DFT results

Hf3GeC (Cmcm)
functional: PBEsol
ΔEf: -0.8 eV per atom

Hf2SnN MAX phase (P63/mmc)
functional: PBEsol
ΔEf: -1.2 eV per atom

monoclinic KSbS (P21/m)
functional: PBEsol
ΔEf: -0.6 eV per atom

monoclinic InAl3AsSb3 (Cm)
functional: PBEsol
ΔEf: -0.1 eV per atom

rhombohedral LaNaS2 (R3m)
functional: PBEsol
ΔEf: -1.8 eV per atom

rhombohedral SrTiO3 (R-3c)
functional: TPSS
ΔEf: -3.2 eV per atom
lab value: SrTiO3 (perovskite, Pm-3m): formation enthalpy -397 kcal/mol (298 K)

hexagonal AuCoS2 (P63/mmc)
functional: PBEsol
ΔEf: -0.4 eV per atom

hexagonal LiAlS2 (P63/mmc)
functional: PET-OMat-S (machine-learned potential)
ΔEf: -1.1 eV per atom

trigonal BaMgAg2V2O8 (P-3)
functional: HSE06
ΔEf: -2.2 eV per atom

SrAl2SiSn (P3m1)
functional: r2SCAN+SOC
ΔEf: -0.3 eV per atom

tetragonal RhIn6 (P4/mmm)
functional: LDA
remark: doubtful: it includes the strain energy of another functional's geometry
ΔEf: -0.1 eV per atom

hexagonal CuCN (P6mm)
functional: rVV10
ΔEf: 0.2 eV per atom
lab value: CuCN (phase not stated): formation enthalpy 96.2 kJ/mol (298 K)

monoclinic Li2PbGeSeS3 (Cm)
functional: r²SCAN
ΔEf: -0.9 eV per atom

cubic Fr3CsAt4 (Im-3m)
functional: SCAN+rVV10
ΔEf: -1.7 eV per atom

SrCaHf2O6 (Imm2)
functional: HSE06
remark: doubtful: two programs disagree under PBEsol
ΔEf: -3.4 eV per atom

cubic AuLi3 (Pm-3m)
functional: SCAN
ΔEf: -0.5 eV per atom

trigonal Mg3RhCu2 (P-3m1)
functional: PET-OMat-S (machine-learned potential)
ΔEf: -0.2 eV per atom

cubic MgYPdAu (F-43m)
functional: PET-OMAD-S (machine-learned potential)
ΔEf: -0.8 eV per atom

orthorhombic Ca4TiSiO8 (Cmmm)
functional: LDA
remark: doubtful: it includes the strain energy of another functional's geometry
ΔEf: -3.4 eV per atom

chalcopyrite ZnGeSb2
functional: PET-OMAD-S (machine-learned potential)
ΔEf: 0.0 eV per atom

BeCdHg2Te4 (I-4)
functional: HSE06
ΔEf: -0.4 eV per atom

cubic YNi4In (F-43m)
functional: HSE06
ΔEf: -0.3 eV per atom

ZrMo2C (P63/mmc)
functional: r2SCAN+SOC
ΔEf: -0.1 eV per atom

rhombohedral PbSb2S4 (R-3m)
functional: LDA
ΔEf: -0.4 eV per atom

YZr3Al8 (R3m)
functional: SOGGA
ΔEf: -0.5 eV per atom

monoclinic Sn3WSSe7 (Pm)
functional: rVV10
ΔEf: -0.2 eV per atom

hexagonal NaICl2 (P63/mmc)
functional: PBEsol
ΔEf: -1.1 eV per atom

rhombohedral LiThNTe (R-3m)
functional: r²SCAN
ΔEf: -1.7 eV per atom

tetragonal RbMg4P2As (P4/mmm)
functional: vdW-DF-C09
remark: doubtful: it includes the strain energy of another functional's geometry
ΔEf: -0.7 eV per atom

trigonal InAl2PBi2 (P3m1)
functional: HSE06
remark: doubtful: it includes the strain energy of another functional's geometry
ΔEf: -0.1 eV per atom

Zr3PdAu5Al3 (Imm2)
functional: r2SCAN+SOC
remark: doubtful: it includes the strain energy of another functional's geometry
ΔEf: -0.7 eV per atom

trigonal SrZn2F6 (P-31m)
functional: optB88-vdW
ΔEf: -3.0 eV per atom